Calculated properties

At the HSE06-D3(BJ)//r2SCAN+rVV10 with a CCSD(T) cluster correction level, the etch step (*Si)(*SiH)2Si• + CF4(g) → (*Si)(*SiH)2SiF + CF3(g) (the dangling bond taking F from CF4) on Si(110) surface with each topmost Si atom bonded to one H atom (periodic slab with a lateral area of 1.25 nm²) (remark: not checked against measurements) shows an energy change on adsorption of the intact reactant (negative if bound) of -0.12 eV, a ΔE (separated reactants → separated products) of -0.21 eV, an energy of the adsorbed products relative to the separated reactants of -0.35 eV and an energy required to desorb the volatile reaction product of 0.14 eV.